Computed values

## NiTiCl6 in R3, sheet, 1 layer
PBE results
ionization potential: 6.9 eV

## ordered AlP0.75As0.25 in R3m, (11-20)-oriented surface, film 9.8 angstroms in thickness
BLYP results
ionization potential: 5.3 eV

## ordered Hg0.2Zn0.8Se0.8Te0.2 in Imm2, (100)-oriented surface, film 8.4 angstroms in thickness
r²SCAN+D4 results
ionization potential: 5.7 eV

## Al2CS in R3m, (11-20)-oriented surface, film 10.4 angstroms in thickness
PBE+D2 results
ionization potential: 4.8 eV

## BiSbTe3 in P2/m, sheet, 2 layers
LDA results
ionization potential: 4.9 eV

## beta-YDS in C2/m, (110)-oriented surface, film 5.4 angstroms in thickness
PBEsol results
ionization potential: 6.1 eV

## CuPt-ordered GaAs0.5Sb0.5 in R3m, (11-20)-oriented surface, film 4.2 angstroms in thickness
PBEsol results
ionization potential: 5.1 eV

## wurtzite aluminum antimonide in P63mc, (11-20)-oriented surface, film 10.9 angstroms in thickness
r²SCAN results
ionization potential: 5.2 eV
expt.: AlSb (F-43m): ionisation energy = 5.2 eV